Crystal & Symmetry & System & Functional & Result \\
\hline
Pb$_{3}$HgSSe$_{3}$ & Cm & - & r²SCAN & bulk modulus 28 GPa \\
Hg$_{3}$S$_{2}$Te & P6$_{3}$mc & - & PBEsol & elastic constant C44 10.59 GPa; Poisson's ratio (Hill average) 0.383; longitudinal speed of sound in a polycrystal 2.965 km/s; transverse speed of sound in a polycrystal 1.292 km/s; elastic Debye temperature 142.4 K \\
Al$_{2}$TiO$_{5}$ & Pnnm & (010) in-plane biaxial strain of +3%, no out-of-plane cell relaxation & HSE06 & calculated band gap 5.54 eV \\
NbOs3 & Pm-3m & - & PET-OMat-S (machine-learned potential) & longitudinal speed of sound in a polycrystal 5.280 km/s; transverse speed of sound in a polycrystal 2.917 km/s; elastic Debye temperature 390.1 K \\